Computed values

monoclinic SrMn3O(PO4)3 (P21/m) was studied in r²SCAN+U, where its Mn 3d orbital occupancy per atom equals 4.9, its manganese 3d band centre (filled states only, valence band top at zero) equals -3.63 eV, its P 3p orbital occupancy per atom equals 1.0, its phosphorus 3p band centre (filled states only, valence band top at zero) equals -5.74 eV, its O 2p orbital occupancy per atom equals 5.1 and its oxygen 2p band centre (filled states only, valence band top at zero) equals -3.52 eV.
Within DFT-r2SCAN, hexagonal Ca2Au7Zn12 (P-6) is found to have a Ca 3d partial density of states at the Fermi level per eV per Ca atom of 0.41, an Au 5d partial density of states at the Fermi level per eV per Au atom of 0.058 and a Zn 3d partial density of states at the Fermi level per eV per Zn atom of 0.006.
orthorhombic ZrTi2S (Cmcm) was studied in DFT-r2SCAN, where its second-order elastic constant C44 equals 75.0 GPa, its second-order elastic constant C55 equals 100 GPa and its second-order elastic constant C66 equals 95.0 GPa.
Within r²SCAN+rVV10, triclinic C12H10Cl2HgN2O4 (P-1) is found to have a Cl quadrupolar coupling constant CQ (absolute value) of 16.6 MHz and a highest NQR transition frequency for Cl of 8.50 MHz.
monoclinic Sr2InSbP (P21/m) was studied in r²SCAN+rVV10, where its imaginary part of the interband dielectric function at 0.5 eV equals 4.1, its imaginary part of the interband dielectric function at 0.75 eV equals 3.0, its imaginary part of the interband dielectric function at 1 eV equals 2.8, its imaginary part of the interband dielectric function at 1.25 eV equals 4.0, its imaginary part of the interband dielectric function at 1.5 eV equals 6.6 and its imaginary part of the interband dielectric function at 2 eV equals 8.7.
Within DFT-r2SCAN, trigonal CoNi2 (P-3m1) is found to have a distance between nearest cobalt atoms of 2.45 Å and a distance between nearest nickel atoms of 2.45 Å.
LuAlO3 (P63/mmc) was studied in DFT-r2SCAN, where its electric field gradient Vzz at Lu equals 20.5 ×10²¹ V/m², its (Vxx − Vyy)/Vzz at the Lu site equals 0.00, its Lu quadrupolar coupling constant CQ (absolute value) equals 1726 MHz, its highest NQR transition frequency for Lu equals 370 MHz, its electric field gradient Vzz at Al equals -3.91 ×10²¹ V/m² and its (Vxx − Vyy)/Vzz at the Al site equals 0.00.
Sc5In2Sb (I4/mcm) was studied in DFT-r2SCAN, where its average volume per atom equals 23.4 Å^3/atom.
Within DFT-r2SCAN, tetragonal CaPd4In6 (I-42m) is found to have a ρ × λ (worst axis) of 19.4 ×10⁻¹⁶ Ω m².
Within DFT-r2SCAN, ScHf (P-6m2) is found to have a real permittivity ε′ at 633 nm of 5.8 and an optical dielectric constant (imaginary part, 633 nm) of 21.
orthorhombic Sc2AuAl (Amm2) was studied in DFT-r2SCAN, where its ρ × λ (worst axis) equals 29.1 ×10⁻¹⁶ Ω m² and its transport spin polarization Pt equals -9 %.
Within DFT-r2SCAN, Au2ZnAl (C2/m) is found to have an electric field gradient Vzz at Zn of -0.39 ×10²¹ V/m², a (Vxx − Vyy)/Vzz at the Zn site of 0.68, a Zn quadrupolar coupling constant CQ (absolute value) of 1.14 MHz, a highest NQR transition frequency for Zn of 0.319 MHz, an electric field gradient Vzz at Al of -0.27 ×10²¹ V/m² and a (Vxx − Vyy)/Vzz at the Al site of 0.98.